First-principles data

## 2H-WSe2 in P63/mmc
GW (G0W0@r2SCAN) results
computed band gap: 1.47 eV
measured: band gap = 1.2 eV (indirect)

## Ba<sub>9</sub>Nb<sub>2</sub>N<sub>12</sub> in #2
HSE06 results
computed band gap: 2.20 eV

## VCe<sub>3</sub>O<sub>6</sub> in #148
HSE06 results
computed band gap: 1.31 eV

## VRbBr<sub>5</sub> in #44
r2SCAN+U+rVV10 results
computed band gap: 1.00 eV

## SrCdS<sub>2</sub>O<sub>8</sub> in #147
HSE06 results
computed band gap: 6.36 eV

## Sn<sub>3</sub>S<sub>2</sub>Br<sub>2</sub> in #12
HSE06 results
computed band gap: 1.35 eV

## C18H28Cl4N4O10S2Zn in P-1
r2SCAN+rVV10 results
computed band gap: 3.63 eV

## K6HgS4 in P63mc
HSE06 results
computed band gap: 2.66 eV